DFT results

A neutral Ga vacancy (V_Ga) (next to 4 Au and 8 Rh) in FeRh4AuGa2 (P4/mmm) (relative to the pure elements, supercell of 32 atoms) was studied in MACE-MPA-0 (machine-learned potential), where its defect formation enthalpy ΔHf equals 2.60 eV. Within GGA-PBEsol, a neutral Se vacancy (V_Se) (3-fold site) in Ba2Ag2Se3 (P-1) (relative to the pure elements, supercell of 28 atoms) is found to have a defect formation enthalpy ΔHf of 2.95 eV. Within r2SCAN-L, a neutral Ru vacancy in Y2Ru3Cu (R-3m) (24-atom cell, from the pure elements) (remark: doubtful: it includes the strain energy of another functional's geometry) is found to have a defect formation enthalpy ΔHf of 1.43 eV. Within SevenNet-0 (machine-learned potential), a neutral native S interstitial (S_i) in Ba3OS2 (P-3m1) (relative to the pure elements, supercell of 24 atoms) is found to have a defect formation enthalpy ΔHf of 0.39 eV.